Compound, Symmetry, System, Method, Result
Nb3WO8, Immm, -, DFT (PBEsol), longest Nb–neighbour distance in the first coordination sphere 2.074 Å
In4TeSe2S, Fmm2, -, LAK, hole effective mass mh* harmonically averaged over directions 0.372 m_0
YIn3, Pm-3m, under 10 GPa pressure, DFT (PBE), lowest zone-centre optic mode frequency (negative when imaginary) 111.8 cm^-1
TiPtS2Se2, Pm, -, r²SCAN+D3(BJ), calculated Eg 0.7 eV